Calculated properties

HSEsol gives the rhombohedral Hf2CSn(11-20) surface [R3m, rhombohedral] (4.9 Å thick film) an E_vac − E_F of 3.46 eV.